DFT results

| formula | symmetry | functional | result |
|---|---|---|---|
| orthorhombic RuPd<sub>3</sub>As<sub>2</sub> | Ibam | r²SCAN | Ru 4d partial density of states at the Fermi level per eV per Ru atom 0.21; Pd 4d partial density of states at the Fermi level per eV per Pd atom 0.10; As 4s partial density of states at the Fermi level per eV per As atom 0.018; As 4p partial density of states at the Fermi level per eV per As atom 0.098 |
| monoclinic ScMg<sub>2</sub>Pd<sub>2</sub>Zn<sub>2</sub> | C2/m | r²SCAN | Sc 3d partial density of states at the Fermi level per eV per Sc atom 0.93; Pd 4d partial density of states at the Fermi level per eV per Pd atom 0.18; Zn 3d partial density of states at the Fermi level per eV per Zn atom 0.005 |
| orthorhombic Y<sub>5</sub>Zn<sub>2</sub>Te<sub>2</sub> | Cmcm | r2SCAN+rVV10 | Y 4d partial density of states at the Fermi level per eV per Y atom 1.00; Zn 3d partial density of states at the Fermi level per eV per Zn atom 0.018; Te 5s partial density of states at the Fermi level per eV per Te atom 0.011; Te 5p partial density of states at the Fermi level per eV per Te atom 0.046 |
| Rh3PdGa4 | Pmmm | r²SCAN | Rh 4d partial density of states at the Fermi level per eV per Rh atom 0.80; Pd 4d partial density of states at the Fermi level per eV per Pd atom 0.34; Ga 4s partial density of states at the Fermi level per eV per Ga atom 0.090; Ga 4p partial density of states at the Fermi level per eV per Ga atom 0.26 |
| orthorhombic Pd<sub>2</sub>Cu<sub>3</sub>Ga<sub>8</sub> | Cmmm | r²SCAN | Pd 4d partial density of states at the Fermi level per eV per Pd atom 0.17; Cu 3d partial density of states at the Fermi level per eV per Cu atom 0.11; Ga 4s partial density of states at the Fermi level per eV per Ga atom 0.090; Ga 4p partial density of states at the Fermi level per eV per Ga atom 0.29 |
| monoclinic Sc<sub>2</sub>PtSn<sub>2</sub> | C2/m | r²SCAN | Sc 3d partial density of states at the Fermi level per eV per Sc atom 1.07; Pt 5d partial density of states at the Fermi level per eV per Pt atom 0.22; Sn 5s partial density of states at the Fermi level per eV per Sn atom 0.025; Sn 5p partial density of states at the Fermi level per eV per Sn atom 0.33 |
| tetragonal CuGaRhS<sub>4</sub> | P4<sub>1</sub>22 | r²SCAN | Cu 3d partial density of states at the Fermi level per eV per Cu atom 1.17; Ga 4s partial density of states at the Fermi level per eV per Ga atom 0.017; Ga 4p partial density of states at the Fermi level per eV per Ga atom 0.11; Rh 4d partial density of states at the Fermi level per eV per Rh atom 1.09; S 3p partial density of states at the Fermi level per eV per S atom 0.90 |
| tetragonal La<sub>2</sub>Ag<sub>3</sub>Al<sub>5</sub> | P-4m2 | r²SCAN | La 5d partial density of states at the Fermi level per eV per La atom 1.06; La 4f partial density of states at the Fermi level per eV per La atom 0.10; Ag 4d partial density of states at the Fermi level per eV per Ag atom 0.066; Al 3p partial density of states at the Fermi level per eV per Al atom 0.36 |
| tetragonal La<sub>2</sub>YMgCo | P4/mmm | r²SCAN | La 5d partial density of states at the Fermi level per eV per La atom 1.55; La 4f partial density of states at the Fermi level per eV per La atom 0.20; Y 4d partial density of states at the Fermi level per eV per Y atom 1.67; Co 3d partial density of states at the Fermi level per eV per Co atom 0.36 |
| orthorhombic barium titanium selenide | C222<sub>1</sub> | r2SCAN+rVV10 | Ba 5d partial density of states at the Fermi level per eV per Ba atom 0.007; Ti 3d partial density of states at the Fermi level per eV per Ti atom 0.11; Se 4p partial density of states at the Fermi level per eV per Se atom 0.048 |
| Y2Ta4In3C3 | C2/c | r²SCAN | Y 4d partial density of states at the Fermi level per eV per Y atom 0.55; Ta 5d partial density of states at the Fermi level per eV per Ta atom 0.63; In 5s partial density of states at the Fermi level per eV per In atom 0.043; In 5p partial density of states at the Fermi level per eV per In atom 0.17; C 2p partial density of states at the Fermi level per eV per C atom 0.072 |
| monoclinic ZrTi<sub>2</sub>Ni<sub>3</sub>PdAs<sub>4</sub> | Pm | r²SCAN | Zr 4d partial density of states at the Fermi level per eV per Zr atom 0.20; Ti 3d partial density of states at the Fermi level per eV per Ti atom 0.37; Ni 3d partial density of states at the Fermi level per eV per Ni atom 0.16; Pd 4d partial density of states at the Fermi level per eV per Pd atom 0.064; As 4s partial density of states at the Fermi level per eV per As atom 0.005; As 4p partial density of states at the Fermi level per eV per As atom 0.061 |
| Sc3PdSn3 | C2/m | r²SCAN | Sc 3d partial density of states at the Fermi level per eV per Sc atom 0.70; Pd 4d partial density of states at the Fermi level per eV per Pd atom 0.18; Sn 5s partial density of states at the Fermi level per eV per Sn atom 0.011; Sn 5p partial density of states at the Fermi level per eV per Sn atom 0.24 |
| PdPtAuB | R3m | r²SCAN | Pd 4d partial density of states at the Fermi level per eV per Pd atom 0.22; Pt 5d partial density of states at the Fermi level per eV per Pt atom 0.13; Au 5d partial density of states at the Fermi level per eV per Au atom 0.088; B 2p partial density of states at the Fermi level per eV per B atom 0.24 |
| cubic LaMgCuAu | F-43m | r²SCAN | La 5d partial density of states at the Fermi level per eV per La atom 1.93; La 4f partial density of states at the Fermi level per eV per La atom 0.13; Cu 3d partial density of states at the Fermi level per eV per Cu atom 0.16; Au 5d partial density of states at the Fermi level per eV per Au atom 0.11 |
| monoclinic Ac<sub>2</sub>MgIrO<sub>6</sub> | P2<sub>1</sub>/c | r²SCAN | Ac 6d partial density of states at the Fermi level per eV per Ac atom 0.020; Ac 5f partial density of states at the Fermi level per eV per Ac atom 0.008; Ir 5d partial density of states at the Fermi level per eV per Ir atom 0.72; O 2p partial density of states at the Fermi level per eV per O atom 0.074 |
| SrRhCu2 | R-3m | r²SCAN | Sr 4d partial density of states at the Fermi level per eV per Sr atom 0.22; Rh 4d partial density of states at the Fermi level per eV per Rh atom 0.84; Cu 3d partial density of states at the Fermi level per eV per Cu atom 0.20 |
| orthorhombic VMnCoIr | Pmmm | r²SCAN | V 3d partial density of states at the Fermi level per eV per V atom 1.00; Mn 3d partial density of states at the Fermi level per eV per Mn atom 0.23; Co 3d partial density of states at the Fermi level per eV per Co atom 0.17; Ir 5d partial density of states at the Fermi level per eV per Ir atom 0.33 |
| tetragonal NiAl<sub>5</sub> | I4/mcm | r²SCAN | Ni 3d partial density of states at the Fermi level per eV per Ni atom 0.19; Al 3p partial density of states at the Fermi level per eV per Al atom 0.14 |
| tetragonal Hf<sub>3</sub>In<sub>4</sub> | P4/mbm | r²SCAN | Hf 5d partial density of states at the Fermi level per eV per Hf atom 1.11; In 5s partial density of states at the Fermi level per eV per In atom 0.043; In 5p partial density of states at the Fermi level per eV per In atom 0.30 |
| rhombohedral Ba<sub>2</sub>Pd<sub>2</sub>Cu<sub>15</sub> | R-3m | r²SCAN | Ba 5d partial density of states at the Fermi level per eV per Ba atom 0.44; Pd 4d partial density of states at the Fermi level per eV per Pd atom 0.20; Cu 3d partial density of states at the Fermi level per eV per Cu atom 0.082 |
| orthorhombic ScMnSi<sub>2</sub> | Pbam | r²SCAN | Sc 3d partial density of states at the Fermi level per eV per Sc atom 0.34; Mn 3d partial density of states at the Fermi level per eV per Mn atom 0.50; Si 3p partial density of states at the Fermi level per eV per Si atom 0.10 |
| rhombohedral K<sub>8</sub>In<sub>11</sub> | R-3c | r²SCAN | In 5s partial density of states at the Fermi level per eV per In atom 0.053; In 5p partial density of states at the Fermi level per eV per In atom 0.53 |
| monoclinic La<sub>4</sub>PtAsS<sub>2</sub> | P2/m | r2SCAN+rVV10 | La 5d partial density of states at the Fermi level per eV per La atom 0.96; La 4f partial density of states at the Fermi level per eV per La atom 0.082; Pt 5d partial density of states at the Fermi level per eV per Pt atom 0.14; As 4s partial density of states at the Fermi level per eV per As atom 0.002; As 4p partial density of states at the Fermi level per eV per As atom 0.088; S 3p partial density of states at the Fermi level per eV per S atom 0.043 |